Computed values

| Formula | System | Theory | Remark | Principal ¹⁷⁷Hf hyperfine value (smallest in size) [MHz] | Principal ¹⁷⁷Hf hyperfine value (middle in size) [MHz] | Principal ¹⁷⁷Hf hyperfine value (largest in size) [MHz] |
|---|---|---|---|---|---|---|
| monoclinic hafnium dioxide | Cu replacing Hf, charge 0, spin 1/2, about C1 symmetry, nucleus: Hf with 7 O at 2.04 to 2.24 Å, 2.09 Å from the atom with the most spin | DFT-HSE06 | hardly checked against measurements for such a metal; a lower, rearranged state exists; the isotropic part lacks core polarization | -19.1 | -19.9 | -21.9 |